Simulation summary

Crystal	Space group	Theory	Seebeck coefficient α at 600 K without doping [uV/K]	Seebeck coefficient α at 900 K without doping [uV/K]
Cd2P2Sr	P-3m1	r2SCAN+SOC	-486	-300